Simulation summary

[DFT-HSE06] Cr2VO5 (space group I41/amd): calculated band gap = 2.46 eV
[r²SCAN+U+rVV10] Fe2LiI6 (space group C2/c): ΔE_hull = 81 meV per atom, theoretical density = 4.24 g/cm^3, energy of formation including the spin-orbit interaction = -0.497 eV per atom
[r²SCAN+rVV10] MnCuTe2 (space group P-4m2): Fermi-level DOS projected onto Cu 3d orbitals (per eV per Cu atom) = 0.29, Fermi-level DOS projected onto Mn 3d orbitals (per eV per Mn atom) = 0.13, Fermi-level DOS projected onto Te 5s orbitals (per eV per Te atom) = 0.007, Fermi-level DOS projected onto Te 5p orbitals (per eV per Te atom) = 0.50
[r²SCAN+rVV10] C13H15N5O2S (space group P-1): per-atom electron population of the occupied N(2p) states = 3.5, mean energy of the filled nitrogen 2p states measured from the valence band edge = -5.23 eV, per-atom electron population of the occupied S(3p) states = 4.3, mean energy of the filled sulfur 3p states measured from the valence band edge = -1.46 eV